Simulation summary

[PBEsol] Lu2Mo2C3 (space group C2/m), -1.5% biaxial strain in the (001) plane: volume per atom = 13.4 Å³ per atom
[PBEsol] BaPbAl4S8 (space group P422): theoretical electronic band gap = 3.07 eV
[PBEsol] CoTi (space group Pm-3m), +2% (110) biaxial strain: magnetic moment = 0.35 μB/atom
[PBEsol] MoSi2 (space group P6422), constrained to the TaSi2 lattice: mean NN distance = 2.579 angstrom, mean bond length between the Mo site and its 10 nearest neighbours = 2.688 angstrom
[BEEF-vdW] BaCoFeP2 (space group F222) (remark: doubtful: it includes the strain energy of another functional's geometry): formation energy = -0.82 eV/atom
[LDA] ordered In4PbAs0.5P1.5 (space group Pm): average DOS within approximately ±0.4 eV of the Fermi level = 0.315 states/eV per atom
[rev-vdW-DF2] HfSnTaTe6 (space group P3m1), uniaxial strain ε = -3% along [1-100]: average DOS within approximately ±0.2 eV of the Fermi level = 0.621 states/eV per atom, E_strained − E_unstrained = 4.542 meV per atom, uniaxial stress σ (positive in tension) = -1.570 GPa
[SevenNet-0 (machine-learned potential)] Cr3In (space group Pm-3n): formation energy = 0.35 eV/atom
[r2SCAN+D3(BJ)] C8H6N2O2Te4 (space group P-1), at 2 GPa: average DOS within approximately ±0.4 eV of the Fermi level = 0.062 states/eV per atom
[PBEsol] Cr7Sn (space group I4/mmm) (remark: doubtful): formation energy = 0.15 eV/atom
[r2SCAN] MoNb4Ti (space group F-43m), constrained to the TiV4Mo lattice: average DOS within approximately ±0.2 eV of the Fermi level = 0.657 states/eV per atom, Voigt–Reuss–Hill shear modulus = 76.33 GPa, polycrystalline Young's modulus (Hill) = 214.7 GPa, elastic modulus C11 = 484.4 GPa, elastic modulus C12 = 330.8 GPa, elastic modulus C44 = 76.01 GPa
[rVV10] C6H5I2N (space group P212121), +1% (010) biaxial strain: effective mass of electrons = 1.84 m0
[HSE06] Ni2P4Pd2Ti3 (space group Pm): theoretical electronic band gap = 0.00 eV
[r2SCAN] AlCr3Y2 (space group R-3m) (remark: doubtful: a missing or small moment may come from starting with too little spin, or none): formation energy = 0.35 eV/atom
[HSE06] Ag4InSnSb2 (space group P-4m2): theoretical electronic band gap = 0.00 eV
[vdW-DF-C09] Au2Rh2Y3Zn (space group Ama2), +3% [100]/[001] shear strain: average DOS within approximately ±0.4 eV of the Fermi level = 0.594 states/eV per atom